We ran SOGGA on Ag13AlGa12O26 (space group R-3) and found that its calculated widest gap near the Fermi level is 0.690 eV and its calculated gap between filled and empty levels is 0.690 eV.
When Fe6PdNi5 (space group Cmmm) is calculated with EAM (force field), the bulk modulus is 139 GPa.
When neutral V_S (next to 1 Cr, 1 Mg and 2 Mn) in Mg2CrMn3S8 (space group R-3m) (28 atoms per supercell) is calculated with HISS, the net spin moment of the cell is 24 μB and the largest spin moment on one atom is 4.165 μB.
When RaMg2S3 (space group Immm) is calculated with PBEsol, the lowest optical phonon at the zone centre (negative if imaginary) is 71.38 cm⁻¹.
We ran r2SCAN+rVV10 on neutral Zn_Ni (site 2 of 2) in Ni6ZnSn (space group P-6m2) (24-atom supercell, referenced to the pure elements) (remark: doubtful: it includes the strain energy of another functional's geometry) and found that its formation energy is -0.2 eV.
We ran PBEsol on ordered Ba0.75Ca0.25 (110) (space group P4/mmm) (13.5 Å thick layer) and found that its density of states within about 0.2 eV of the Fermi level is 1.530 states/eV per atom.
When Pd_Cu in ScAuCuGa (space group F-43m) (1 out of 8) is calculated with r2SCAN+SOC, the substitution energy is -0.9 eV.
When PdAgF4 (100) (space group C2/m) (3.6 Å thick layer) is calculated with HSE06, the calculated band gap is 0.0 eV.